Simulation summary

1. In-Ga-O in the amorphous phase (In:Ga at. ratio 2:1), In atom (bonded to 5 O; to 6 O without the defect; 3.63 Å from the defect) at interstitial H (charge -1; as H on metal; nearest metals In at 1.8 Å, In at 2.0 Å, In at 3.0 Å, In at 3.4 Å and Ga at 3.5 Å): DFT (r2SCAN) (remark: not checked against measurements; a learned potential made the glass; usually not the lowest form at this charge; includes a lasting rearrangement of the glass; without the cell's charged background, about 0.2 eV higher per unit of positive charge; with the core hole its sign may differ) In 1s binding energy shift in the initial-state approximation, relative to the In mean in the pristine film -0.07 eV, initial-state contribution to the In 1s binding energy shift, referenced to the same atom with no defect present -0.13 eV